Calculated properties

Formula & System & Functional & Remark & Estimated residual outward kinetic energy of N after escape, for a recoil energy of 20.99 eV [eV] \\
\hline
(10$\bar{1}$0) surface of AlN with one F bonded to each surface Al and one H bonded to each surface N & recoil ejection of N from the surface, kick along the outward normal to the N atom, which has 4 N-Al bonds to the surface and lies 2.47 Å below the highest atom, 0.93 nm² cell at 0 K & r²SCAN molecular dynamics & not checked against measurements & 4.13 \\